DFT results

crystal	symmetry	system	method	remark	result
TaNbC2	R-3m	(11-20) surface, 6.3 Å film	DFT (PBE)	-	density of states within about 0.2 eV of the Fermi energy 0.433 states/eV per atom
Ni1 Pd1	R-3m	-	DFT (PBEsol)	-	density of states within about 0.2 eV of the Fermi energy 1.584 states/eV per atom; average vF 2.928 10⁵ m/s; spin polarization near the Fermi level -76.44 %; largest local spin magnetic moment μ_spin 0.804 Bohr magnetons
Ag	Fm-3m	(001) surface, 6.2 Å film	revPBE	-	density of states within about 0.2 eV of the Fermi energy 0.373 states/eV per atom
WP	-	(11-20) film, about 10 Å thick, with C for the outermost P	DFT (PBEsol)	-	density of states within about 0.2 eV of the Fermi energy 0.505 states/eV per atom
C49-titanium disilicide	-	(001) slab, t_film = 3.6 Å	DFT (PBE)	doubtful	density of states within about 0.2 eV of the Fermi energy 0.705 states/eV per atom
hcp Ru	P63/mmc	(10-10) surface, 11.6 Å film	PW91	-	density of states within about 0.2 eV of the Fermi energy 1.159 states/eV per atom
B4 Co1 Mn1	Pmm2	(110) slab, t_film = 9.4 Å	r2SCAN meta-GGA	-	density of states within about 0.2 eV of the Fermi energy 0.347 states/eV per atom
β-MgPd3	Pm-3m	(111) surface, 9.0 Å film	DFT (PBE)	-	density of states within about 0.2 eV of the Fermi energy 0.919 states/eV per atom
HfTiSe4	C2/m	sheet, 1 layer	DFT-LDA	doubtful	density of states within about 0.2 eV of the Fermi energy 0.180 states/eV per atom
As3 Sn4	R-3m	-	PBE+D3(BJ)	doubtful	density of states within about 0.2 eV of the Fermi energy 0.345 states/eV per atom
Se4 Sn1 Zr1	P2/m	-	DFT-LDA	-	density of states within about 0.2 eV of the Fermi energy 0.274 states/eV per atom
silver subfluoride (Ag2F)	P-3m1	(11-20) slab, t_film = 7.4 Å	DFT (PBE)	-	density of states within about 0.2 eV of the Fermi energy 0.133 states/eV per atom
Ge1 Mo1	P6/mmm	-	DFT (PBEsol)	-	density of states within about 0.2 eV of the Fermi energy 0.608 states/eV per atom
Ca1 N1 Sr1	P2/m	(110) slab, t_film = 9.5 Å	r2SCAN meta-GGA	-	density of states within about 0.2 eV of the Fermi energy 0.415 states/eV per atom
Au1 Cu2	P-3m1	(11-20) slab, t_film = 5.6 Å	DFT (PBE)	doubtful	density of states within about 0.2 eV of the Fermi energy 0.440 states/eV per atom
Ni1 Ru2	P-3m1	-	DFT (PBEsol)	-	density of states within about 0.2 eV of the Fermi energy 1.391 states/eV per atom; average vF 3.643 10⁵ m/s
Co	-	(0001) film, about 12 Å thick	PW91	-	density of states within about 0.2 eV of the Fermi energy 0.894 states/eV per atom; spin polarization near the Fermi level -64.77 %; largest local spin magnetic moment μ_spin 1.668 Bohr magnetons
Sn1 Ti2	P63/mmc	-	DFT (PBEsol)	doubtful	density of states within about 0.2 eV of the Fermi energy 0.612 states/eV per atom
VTaC2	R-3m	-	DFT (PBEsol)	-	density of states within about 0.2 eV of the Fermi energy 0.406 states/eV per atom; average vF 4.937 10⁵ m/s
bcc chromium metal	-	-	DFT (PBEsol)	-	density of states within about 0.2 eV of the Fermi energy 0.688 states/eV per atom; average vF 5.404 10⁵ m/s
Co1 Ni1	R-3m	(10-10) slab, t_film = 3.5 Å	optB88-vdW	-	density of states within about 0.2 eV of the Fermi energy 1.433 states/eV per atom; spin polarization near the Fermi level -77.92 %; largest local spin magnetic moment μ_spin 1.895 Bohr magnetons
Cd1 Mg3	P63/mmc	(0001) slab, t_film = 10.2 Å	RPBE	-	density of states within about 0.2 eV of the Fermi energy 0.491 states/eV per atom
PdNiSi	Amm2	(010) surface, 11.2 Å film	DFT (PBEsol)	-	density of states within about 0.2 eV of the Fermi energy 0.346 states/eV per atom
CoNiSi4	P4/nmm	(100) surface, 3.8 Å film	DFT (PBE)	-	density of states within about 0.2 eV of the Fermi energy 0.510 states/eV per atom
bcc tungsten	-	(110) slab, t_film = 8.9 Å	DFT (PBEsol)	-	density of states within about 0.2 eV of the Fermi energy 0.745 states/eV per atom
WMoSi4	C2/m	(100) surface, 7.8 Å film	AM05	-	density of states within about 0.2 eV of the Fermi energy 0.555 states/eV per atom
GeSiC	C2/m	(010) surface, 5.1 Å film	r2SCAN meta-GGA	-	density of states within about 0.2 eV of the Fermi energy 0.396 states/eV per atom
Nb3MoCN2	I4mm	(100) surface, 10.9 Å film	DFT (PBEsol)	-	density of states within about 0.2 eV of the Fermi energy 0.568 states/eV per atom
1H-CaAlSi	-	(11-20) slab, t_film = 10.5 Å	DFT (PBE)	-	density of states within about 0.2 eV of the Fermi energy 0.467 states/eV per atom
B1 zirconium mononitride	-	(110) slab, t_film = 9.7 Å	DFT (PBEsol)	-	density of states within about 0.2 eV of the Fermi energy 0.348 states/eV per atom
Pd1 Pt1 S1 Te1	R3m	two-dimensional (2D) nanosheet, layer number N = 1	r2SCAN+D3(BJ)	-	density of states within about 0.2 eV of the Fermi energy 0.593 states/eV per atom
δ-hafnium mononitride	-	(001) slab, t_film = 13.6 Å	DFT (PBE)	-	density of states within about 0.2 eV of the Fermi energy 0.277 states/eV per atom